DFT results

* amorphous InGaZnO4 of low density (5.53 g/cm³), In atom (bonded to 6 O at 2.06 to 2.26 Å), defect-free, quenched sample 3: r²SCAN (remark: such values missed their lab check, which had only other elements; a learned potential made the glass) indium-115 quadrupolar coupling C_Q 171 MHz, electric-field-gradient (EFG) asymmetry η 0.29